Simulation summary

hybrid DFT (HSE06) run on Tl3InO6 (R-3) finished: mean atomic volume = 14.2 Å³/atom